{"compound": "cubic Sc2O3", "space_group": "Ia-3", "system": "Co on Sc's site, on the 8a site with 6 O neighbours at a mean 2.12 Å", "method": "DD-RSH-CAM", "distance from the Co atom to its nearest neighbour, O (charge 0) [Å]": 2.04, "displacement of the Co atom from the lattice site (charge 0) [Å]": 0.00, "distance from the Co atom to its nearest neighbour, O (charge -1) [Å]": 2.17, "displacement of the Co atom from the lattice site (charge -1) [Å]": 0.00}
{"compound": "YAG (Y3Al5O12)", "space_group": "Ia-3d", "system": "interstitial Co", "method": "r²SCAN", "remark": "this charge state isn't settled", "distance from the Co atom to its nearest neighbour, O (charge +4) [Å]": 1.74, "distance from the Co atom to its nearest neighbour, O (charge +3) [Å]": 1.72, "distance from the Co atom to its nearest neighbour, O (charge +2) [Å]": 1.83, "distance from the Co atom to its nearest neighbour, O (charge +1) [Å]": 1.83, "distance from the Co atom to its nearest neighbour, O (charge 0) [Å]": 1.83, "distance from the Co atom to its nearest neighbour, O (charge -1) [Å]": 1.88}
{"compound": "ferroelectric LiNbO3", "space_group": "R3c", "system": "Co on Nb's site", "method": "HSE", "remark": "this charge state isn't settled", "distance from the Co atom to its nearest neighbour, O (charge +3) [Å]": 1.81, "displacement of the Co atom from the lattice site (charge +3) [Å]": 0.73, "distance from the Co atom to its nearest neighbour, O (charge -3) [Å]": 2.03, "displacement of the Co atom from the lattice site (charge -3) [Å]": 0.06, "distance from the Co atom to its nearest neighbour, O (charge -4) [Å]": 2.02, "displacement of the Co atom from the lattice site (charge -4) [Å]": 0.06}
{"compound": "ZnInGaO4", "space_group": "R3m, no. 160", "system": "Co_In", "method": "r²SCAN", "distance from the Co atom to its nearest neighbour, O (charge +1) [Å]": 1.93, "displacement of the Co atom from the lattice site (charge +1) [Å]": 0.02, "distance from the Co atom to its nearest neighbour, O (charge 0) [Å]": 1.98, "displacement of the Co atom from the lattice site (charge 0) [Å]": 0.03, "distance from the Co atom to its nearest neighbour, O (charge -1) [Å]": 2.14, "displacement of the Co atom from the lattice site (charge -1) [Å]": 0.00}
{"compound": "HfZrO4", "space_group": "P-1, no. 2", "system": "Co_i, an ordered alloy", "method": "HSE", "distance from the Co atom to its nearest neighbour, O (charge +3) [Å]": 1.81, "distance from the Co atom to its nearest neighbour, O (charge +2) [Å]": 1.87, "distance from the Co atom to its nearest neighbour, O (charge +1) [Å]": 2.00, "distance from the Co atom to its nearest neighbour, O (charge 0) [Å]": 1.92, "distance from the Co atom to its nearest neighbour, O (charge -1) [Å]": 1.87}